Simulation summary

compound & space group & case & method & remark & result \\
\hline
Tl12SiO4(TeO3)4 & I-43m & - & r2SCAN & - & ρ 7.87 g/cc; E_compound − E_competing phases 133 meV/atom; cohesive energy of the solid 3.56 eV atom⁻¹ \\
SnAgF5 & C2/c & In-for-Sn substitution (In(Sn)) & the study of a defect (r2SCAN, along one configuration coordinate) & - & HR factor of the defect 18.5; room-temperature linewidth of the acceptor emission band 0.58 eV \\
Sn3ZrO8 & P-42_1m & - & the study of doping limits (r2SCAN, against HSE06's band edges) & - & p-type doping limit above the VBM 0.88 eV; n-type doping limit below the conduction band minimum -0.85 eV \\
BeRe5Zr3 & R-3 & - & r2SCAN & - & net spin moment 0.00 μB/atom \\
Cd8Ag15Ge8BCSe31 & P1 & - & HSEsol & - & ΔE_f -0.31 eV atom⁻¹ \\
In7HfV7O28(CO4) & Cm & - & PBEsol & - & net spin moment 0.00 μB/atom \\
CdSnBi2 & I-42d & (100) surface & r2SCAN+rVV10 & - & surface energy per unit area 0.49 J/m² \\
RhSc3S6 & R3 & - & r2SCAN+rVV10 & - & shear modulus of elasticity 39 GPa; Young's modulus 104 GPa \\
WHg3O5 & P3m1 & - & G0W0 from r2SCAN (with r2SCAN's spin-orbit coupling added) & - & theoretical direct QP gap (G₀W₀+SOC) 2.42 eV; theoretical G0W0+SOC direct–fundamental gap difference 0.12 eV \\
In2MgSe2S2 & Imma & - & DD-r2SCANH with spin-orbit coupling & - & DD-r2SCANH minimum direct gap minus fundamental gap 0.00 eV \\
SnSrTe2 & R-3m & (0001)-oriented surface & r2SCAN+rVV10 & - & surface energy per unit area 0.39 J/m² \\
PtBa3Te4 & P4/mmm & - & a learned potential, on a structure that the potential relaxed and DFT didn't & - & MLIP-relaxed volume (no DFT relaxation) 33.56 Å3/atom; MLFF formation energy E_form of the MLFF-optimised structure without DFT re-optimisation -1.425 eV atom⁻¹; machine-learned force field energy above the hull of competing phases (MLFF-optimised geometry, not optimised by DFT) 226 meV/atom \\
Sn2Zn15Ge15As32 & P-4 & - & HSE06 & - & net spin moment 0.00 μB/atom \\
TiSi2 & I4/mmm & (1 1 0)-oriented surface & RPBE & - & hydrogen adsorption energy calculated with the RPBE functional -0.12 eV \\
Ag3Pd & Pm-3m & - & r2SCAN & - & incompressibility 121 GPa \\
VPrO3 & Pnma & - & r2SCAN+U & 4f moments left out & largest site-resolved magnetic moment 1.48 μB; spontaneous magnetization 0.00 T; lowest energy among non-FM spin configurations, referenced to FM -19 meV per magnetic atom \\
Ca2PbY2O10B2 & P2_1/c & (0 1 0)-oriented surface & r2SCAN & - & E_vac − E_VBM 5.18 eV \\
CaB2F8 & P4/nnc & - & r2SCAN & - & shear modulus of elasticity 18 GPa; Young's modulus 44 GPa \\
Cd2Zn2S4HBr & P2_1/m & - & r2SCAN+rVV10 & - & volume 22.1 Å3/atom \\
W2V2O11 & P-1 & - & G0W0 from r2SCAN & - & bandgap calculated with G0W0 2.37 eV \\
CuSrF4 & Pnma & - & HSE06 & - & theoretical E_g 4.45 eV \\
Zn2Ag2Sc3 & Immm & (1 0 3)-oriented surface & r2SCAN & - & surface energy per unit area 1.25 J/m² \\
PdK2C2 & P-3m1 & - & r2SCAN & - & shear modulus of elasticity 16 GPa; Young's modulus 42 GPa \\
TiFeCo2 & P4/mmm & - & r2SCAN & - & incompressibility 179 GPa \\